TASK predicts that the (11-20) surface of SrRuNiO6 (P312) (10.0 Å film) has an electron affinity χ of 5.56 eV. DFT (r2SCAN) gives the (110) surface of Sr2Ca2Mg (I4/mmm) (14.7 Å film) a workfunction of 2.76 eV. DFT (r2SCAN) gives the (11-20) surface of Ni2In3 (P-3m1) (6.5 Å film) a workfunction of 4.41 eV. r²SCAN+rVV10 gives the (110) facet of Heusler MnRu2Sn (d_slab = 6.5 Å) (remark: not the ground state) a net magnetization of 0.80 μB/atom. vdW-DF-C09 predicts that a V_O^{0} center (next to 1 Sc and 1 Ti) in barium scandium titanium oxide (Ba3ScTi2O9) (P-3m1) (30-atom supercell, referenced to the pure elements) (remark: doubtful: it includes the strain energy of another functional's geometry) has a ΔEf of 1.35 eV. hybrid DFT (HSE06) predicts that a Bi_Si center in zirconium tantalum silicide (Zr2TaSi2) (P4/mbm) (doped with 25% bismuth) (remark: doubtful: the average over energy may be far from the value at the Fermi level itself, and can even change the other way) has a density of electronic states g(E) within roughly 0.4 eV on either side of the Fermi level of 0.322 states/eV per atom. DFT (PBEsol) predicts that gallium indium nitride (GaIn2N3) (Cc) has an atomic volume of 14.0 Å3/atom. hybrid DFT (HSE06) predicts that a Ti_Y center (8-fold site) in intermetallic Y3Pd2Ga (P4/mmm) (1 in every 12 substituted) has a density of electronic states g(E) within roughly 0.4 eV on either side of the Fermi level of 0.511 states/eV per atom.